Calculated properties

Task: estimate the DFT (r2SCAN) result for BeGa2O4 (I-42d).
Answer: direction-averaged CLTE at room temperature (full QHA with r2SCAN) 3.0 ×10⁻⁶ K⁻¹, proportion of the positive part of the thermal expansion coefficient α at room temperature cancelled by phonons with Grüneisen parameter γ < 0, from the r2SCAN functional 18 %, lowest linear thermal expansion coefficient in any direction at room temperature (r2SCAN) 2.8 ×10⁻⁶ K⁻¹ and maximum coefficient of linear thermal expansion in any direction at room temperature (r2SCAN) 3.2 ×10⁻⁶ K⁻¹

Q: What does DFT (r2SCAN) give for NaNpSbO6 (P312) (remark: the magnetic order is undecided)?
A: The net spin moment is 0.11 μB/atom.

Task: estimate the r²SCAN+rVV10 result for CaCu2Si2 (I4/mmm).
Answer: net spin moment 0.00 μB/atom

Task: estimate the DFT (r2SCAN) result for the (001) surface of DyZrSb (I4/mmm).
Answer: vacuum work function 2.47 eV

Task: estimate the DFT (r2SCAN) result for Ta6InSb (110) (Pm-3).
Answer: surface energy σ 2.15 J/m^2

Task: estimate the DFT (r2SCAN) result for Ni3Ge (201) (Pmmn) (nonmagnetic calculation).
Answer: surface energy σ 1.82 J/m^2

Task: estimate the DFT (r2SCAN) result for Li2Mg12ScAlO16 (R-3m).
Answer: electronic contribution to the dielectric constant from r2SCAN 3.09

Q: What does DFT (r2SCAN) give for Tl8Al6Si6O24ClF (P23)?
A: The volume per atom is 17.7 Å³/atom.